First-principles data

At the r2SCAN+rVV10 shifted to the HSE06 gap level, C$_{14}$H$_{10}$BrMnN$_2$O$_3$S (P$\bar{1}$) shows a n(589 nm) at 45° from c of 1.77, a refractive index n at 34° from [010] (λ = 589 nm) of 2.07 and a n(589 nm) at 46° from c of 2.18.
At the r2SCAN shifted to the HSE06 gap level, CdK$_2$SiO$_4$ (Pca2$_1$) shows a RI at 589 nm (along a) of 1.67, a n (E ∥ b, λ = 589 nm) of 1.67 and a n (E ∥ c, λ = 589 nm) of 1.68.
According to r2SCAN+U shifted to the HSE06 gap, UNa$_2$O$_3$ (C2/m) has a refractive index at 589 nm normal to the ab plane of 1.81, a RI at 589 nm (along a) of 1.98 and a n (E ∥ b, λ = 589 nm) of 2.02.
At the r2SCAN shifted to the HSE06 gap level, Ca3YRhO6 (R-3c) shows an index of refraction at 589 nm for light polarized perpendicular to the c-axis of 2.06 and a n (E ∥ c, λ = 589 nm) of 2.18.
At the r2SCAN shifted to the HSE06 gap level, KTcF5 (C2/c) shows a n (E ∥ c, λ = 589 nm) of 1.48, a n (E ∥ b, λ = 589 nm) of 1.50 and a RI (589 nm, ⊥ bc plane) of 1.52.
According to r2SCAN+rVV10 shifted to the HSE06 gap, LiXe$_3$F$_{12}$As (P2$_1$) has a n(589 nm) at 47° from c of 1.57, a n (E ∥ b, λ = 589 nm) of 1.60 and a n (λ = 589 nm, E at 43° to a) of 1.65.
At the r2SCAN shifted to the HSE06 gap level, CoPaUS4 (P-1) shows a n(589 nm) at 21° from c of 2.41, a refractive index n at 42° from [010] (λ = 589 nm) of 3.00 and a n (λ = 589 nm, E at 19° to a) of 3.19.
According to r2SCAN+U shifted to the HSE06 gap, WMnBaO$_6$ (P312) has an index of refraction at 589 nm for light polarized perpendicular to the c-axis of 2.22 and a n (E ∥ c, λ = 589 nm) of 2.07.
According to r2SCAN shifted to the HSE06 gap, Pu$_2$BaLi$_2$O$_7$ (I4/mmm) has an index of refraction at 589 nm for light polarized perpendicular to the c-axis of 2.24 and a n (E ∥ c, λ = 589 nm) of 2.23.
At the r2SCAN+rVV10 shifted to the HSE06 gap level, In$_2$ScRbBr$_6$ (R$\bar{3}$) shows an index of refraction at 589 nm for light polarized perpendicular to the c-axis of 2.05 and a n (E ∥ c, λ = 589 nm) of 2.07.
At the r2SCAN+rVV10 shifted to the HSE06 gap level, La3MgAlTe7 (P63) shows an index of refraction at 589 nm for light polarized perpendicular to the c-axis of 3.44 and a n (E ∥ c, λ = 589 nm) of 3.45.
According to r2SCAN shifted to the HSE06 gap, Na$_4$PdP$_2$O$_8$ (C2/m) has a n(589 nm) at 43° from c of 1.59, a refractive index n at 11° from [010] (λ = 589 nm) of 1.59 and a n (λ = 589 nm, E at 46° to a) of 1.81.
According to r2SCAN+rVV10 shifted to the HSE06 gap, ZrHfS$_6$ (Pm) has a refractive index at 589 nm normal to the ab plane of 2.74, a RI at 589 nm (along a) of 3.03 and a n (E ∥ b, λ = 589 nm) of 3.11.
At the r2SCAN shifted to the HSE06 gap level, YRbP$_2$O$_7$ (P2$_1$/c) shows a n (λ = 589 nm, E at 15° to a) of 1.56, a n (E ∥ b, λ = 589 nm) of 1.58 and a n(589 nm) at 30° from c of 1.58.
According to r2SCAN shifted to the HSE06 gap, Ti$_2$Ca$_5$N$_6$ (C2/c) has a n(589 nm) at 9° from c of 2.40, a 589 nm index of refraction with vibration direction approximately normal to (100) of 2.44 and a n (E ∥ b, λ = 589 nm) of 2.46.
According to r2SCAN shifted to the HSE06 gap, lead(IV) oxide (I4/m) has an index of refraction at 589 nm for light polarized perpendicular to the c-axis of 2.56 and a n (E ∥ c, λ = 589 nm) of 2.45. When PbO2 (rutile, P42/mnm) is measured, the refractive index is 2.35 (at 589 nm, in the basal plane) and the refractive index is 2.25 (at 589 nm, along c).